formula & case & theory & remark & back-reaction barrier from the surface-bound products [eV] \\
\hline
α-cristobalite SiO₂(101) with a single-silanol surface concentration of 4.9 × 10¹⁴ cm⁻² & reaction O-SiCl3* + H2O + pyridine → O-SiCl2(OH)* + pyridine·HCl (co-reactant's ligand exchange; following O-H* + SiCl4 → O-SiCl3* + HCl; the grafted Si is bonded to one O of the surface), 1.63 nm² cell & RPBE//r2SCAN+rVV10 & r2SCAN+rVV10 missed its lab check on barriers; a higher saddle may lie on the way; the saddle covers only a later part of the step; the saddle covers only part of the step & 0.78 \\